Simulation summary

| Formula | System | Functional | Remark | ε(+2/+1) above the valence band of orthorhombic-phase Hf$_{0.5}$Zr$_{0.5}$O$_{2}$ [eV] |
|---|---|---|---|---|
| O vacancy near the o-Hf$_{0.5}$Zr$_{0.5}$O$_{2}$(100)/a-SiO$_{2}$ interface | 3.0 Å into orthorhombic Hf$_{0.5}$Zr$_{0.5}$O$_{2}$ from interface 2, site bonded to 2 Hf + 1 Zr | TASK | one site in one model; the same calculation in HSE06 missed its lab check | 3.82 |